Calculated properties

With r²SCAN, we obtain for Sc2CrSi2 (C2/m, no. 12) a bulk elastic modulus of 101 GPa.
With r2SCAN+rVV10 shifted to the HSE06 gap, we obtain for Sn2GeI6 (P-31m, no. 162) a n(E ⊥ c) at 589 nm of 3.03 and a refractive index n in the crystallographic c direction at λ = 589 nm of 2.88.
Calculations on C26H28Cl2CuN4Se4 (P-1, no. 2) with r2SCAN+rVV10 yield a n(C 2p) per atom summed over filled states of 2.9, an occupied C 2p band centre relative to the VBM of -5.42 eV, a n(Se 4p) per atom summed over filled states of 4.0, an occupied Se 4p band centre relative to the VBM of -2.37 eV, a n(Cl 3p) per atom summed over filled states of 5.6 and an occupied Cl 3p band centre relative to the VBM of -1.73 eV.
With r²SCAN, we obtain for Ir3PtGa4 (P4/mmm) a bulk elastic modulus of 227 GPa.
With r2SCAN+rVV10 shifted to the HSE06 gap, we obtain for C10H9N3O3 (P-1, no. 2) a lowest photon energy with direct absorption coefficient α_dir ≥ 1 μm⁻¹ of 4.03 eV, a theoretical absorption onset energy minus bandgap of 0.02 eV, a lowest photon energy with direct absorption coefficient α_dir ≥ 10 μm⁻¹ of 4.05 eV, an α_direct at λ = 589 nm of 0.00 per μm and an ideal solar cell efficiency η (thickness L = 0.5 μm, direct absorption) of 0.0 %.
Calculations on Rb2TaBr4F2 (C2/m, no. 12) with r2SCAN+rVV10 yield a conduction-band density-of-states effective mass of 9.2 m0, a conduction-band effective DOS at 300 K of 7e+20 cm^-3, a splitting between the lowest CB and the next like-spin CB of 0.00 eV, an effective mass of a hole (m*h) of 25 m0, a density of states effective mass of holes of 14 m0 and a valence-band effective DOS at 300 K of 1.4e+21 cm^-3.
Calculations on Y8Si3Te4S (R-3m, no. 166) with r2SCAN+rVV10 yield a bare conduction-electron plasma energy Ep of 3.25 eV, a smallest eigenvalue of the unscreened plasma frequency tensor of 2.79 eV, a lowest bulk plasmon energy of 0.91 eV, a width of the transparency window above the plasmon of 0.00 eV, a solar absorptance αs (opaque) of 63 % and a T_vis of a 10 nm film of 43 %.
With r2SCAN+rVV10, we obtain for CsAgScCl6 (C2, no. 5) a mh* along b of 2.6 m0, an effective mass of holes in a direction inclined at 13° to [101] of 11 m0 and an effective mass of holes in a direction inclined at 6° to [10−1] of 25 m0.
Calculations on FrLa(SeO3)2 (C2/c, no. 15) with r²SCAN yield a volume of 19.1 A^3/atom.
Calculations on LaYIn (I4mm, no. 107) with r²SCAN yield a n(La 5d) per atom summed over filled states of 2.2, a DOS-weighted average of E − EF over occupied La 5d states of -1.25 eV, a n(La 4f) per atom summed over filled states of 0.1, a DOS-weighted average of E − EF over occupied La 4f states of -0.80 eV, a n(Y 4d) per atom summed over filled states of 1.9 and a DOS-weighted average of E − EF over occupied Y 4d states of -1.29 eV.
Calculations on UCl3·6H2O (P2/c, no. 13) with r2SCAN+rVV10 yield a U-site μ_spin magnitude (incl. SOC) of 2.44 Bohr magnetons and a total spin magnetic moment with spin-orbit coupling of 2.90 μB per formula unit.
Calculations on Y2Ru2Si (C2/c, no. 15) with r²SCAN yield an interband ε2 averaged over 800–2500 nm of 37.
With r²SCAN, we obtain for EuZnPH (P63mc) an imaginary part of the interband dielectric function at 3 eV of 7.3 and an imaginary part of the interband dielectric function at 5 eV of 12.
Calculations on Mg2Ir3Sn (Cmmm, no. 65) with r²SCAN yield a plasma energy ħω_p of 5.69 eV, a Fermi velocity vF (rms) of 9.85 ×10⁵ m/s, an electrical resistivity times electron MFP of 15.4 ×10⁻¹⁶ Ω m², a smallest intraband plasma frequency of 5.43 eV, a largest principal value of ωp of 5.94 eV and an electrical resistivity times electron mean free path (ρ·λ) for transport along the best axis of 13.8 ×10⁻¹⁶ Ω m².
Calculations on Sr2Bi2O2Te3 (C2/m, no. 12) with r2SCAN shifted to the HSE06 gap + SOC yield a zero-frequency electronic refractive index of 3.80, an optical dielectric constant of 14.5, a real refractive index (589 nm) of 4.17, a zero-frequency electronic birefringence Δn(0) of 1.791, an optical anisotropy Δn (589 nm) of 2.311 and a lowest photon energy with direct absorption coefficient α_dir ≥ 1 μm⁻¹ of 0.89 eV.
Calculations on TlBiCr2O8 (P-3, no. 147) with r2SCAN shifted to the HSE06 gap yield a n(E ⊥ c) at 589 nm of 2.36 and a refractive index n in the crystallographic c direction at λ = 589 nm of 2.34.
With r2SCAN+U, we obtain for LiSrWF8 (I-4) a μ0M of 0.081 T.
With r²SCAN, we obtain for YMg14Al (Amm2, no. 38) an Y 4d partial density of states at the Fermi level per eV per Y atom of 1.11 and an Al 3p partial density of states at the Fermi level per eV per Al atom of 0.34.
Calculations on LiBaPO4 (P6_3, no. 173) with r²SCAN yield an energy above the ground-state hull of 8 meV/atom, an energy of cohesion of 5.55 eV/atom and a ρ of 4.03 g/cm^3.
Calculations on Mg3Zr2In3 (Pmmm, no. 47) with r²SCAN yield a mean Bader basin volume V_Bader of Mg of 8.0 Å^3, a mean Bader basin volume V_Bader of Zr of 24.0 Å^3 and a mean Bader basin volume V_Bader of In of 33.1 Å^3.
Calculations on CoB2O4 (C2/c, no. 15) with r2SCAN+U yield a C11 of 338 GPa, a C12 of 127 GPa, a C13 of 108 GPa, a C22 of 284 GPa, a C23 of 144 GPa and a C33 of 418 GPa.
Calculations on C17H14N2O (P-1, no. 2) with r2SCAN+rVV10 yield a C11 of 18.8 GPa, a C12 of 9.8 GPa, a C13 of 11.2 GPa, a C22 of 18.0 GPa, a C23 of 10.8 GPa and a C33 of 14.1 GPa.
With r²SCAN, we obtain for SrIrInSn (R3m, no. 160) an absolute value of eQV_zz/h at the indium nucleus of 182 MHz, a highest NQR transition frequency for In of 30.3 MHz, a tin electric field gradient (Vzz) of 21.8 ×10²¹ V/m² and an electric field gradient asymmetry η at the tin nucleus of 0.00.
With r²SCAN, we obtain for ZrCuAu2Zn2 (P-3m1, no. 164) a worst-axis resistivity scaling figure of merit ρ0 × λ of 14.5 ×10⁻¹⁶ Ω m².
With r²SCAN, we obtain for Zr5RuRh4 (P4/mmm, no. 123) a Zr 4d partial density of states at the Fermi level per eV per Zr atom of 0.78, a Ru 4d partial density of states at the Fermi level per eV per Ru atom of 0.46 and a Rh 4d partial density of states at the Fermi level per eV per Rh atom of 0.73.
With r²SCAN, we obtain for Cs2Ag2PbF6 (C2/m, no. 12) a lead electric field gradient (Vzz) of -10.1 ×10²¹ V/m² and an electric field gradient asymmetry η at the lead nucleus of 0.82.
Calculations on NaCuPtO4 (Imma, no. 74) with r2SCAN shifted to the HSE06 gap yield a theoretical absorption onset energy minus bandgap of 0.06 eV, a lowest photon energy with direct absorption coefficient α_dir ≥ 10 μm⁻¹ of 2.67 eV, an α_direct at λ = 589 nm of 1.7 per μm and an ideal solar cell efficiency η (thickness L = 0.5 μm, direct absorption) of 18.5 %.
Calculations on ordered In0.5Al0.5Se (C2/c, no. 15) with r2SCAN+rVV10 yield an avg. Bader charge (In) of 0.62 e, an avg. Bader charge (Al) of 2.22 e and an avg. Bader charge (Se) of -1.42 e.
Calculations on IrSI (Pmmn, no. 59) with HSE yield a theoretical minimum direct band gap of 1.07 eV, a theoretical band gap including spin-orbit coupling of 1.01 eV and a theoretical lowest direct energy gap with spin–orbit effects of 1.14 eV.
Calculations on RhCu5Zn6 (Cmmm, no. 65) with r²SCAN yield a ratio of absorption cross-section to particle volume for a small sphere suspended in water at wavelengths of 400 to 700 nm of 23 μm²/μm³ and a ratio of absorption cross-section to particle volume for a small sphere suspended in water at wavelengths of 700 to 1350 nm of 2.2 μm²/μm³.
Calculations on Ag2SiF6 (C2/m) with r2SCAN shifted to the HSE06 gap yield a zero-frequency electronic refractive index of 1.54, an optical dielectric constant of 2.36, a real refractive index (589 nm) of 1.55, a zero-frequency electronic birefringence Δn(0) of 0.018, an optical anisotropy Δn (589 nm) of 0.020 and an Abbe no. of 71.
Calculations on Ba2SrCrN4 (Pmmn, no. 59) with r²SCAN yield a splitting of the top two valence bands of 0.11 eV.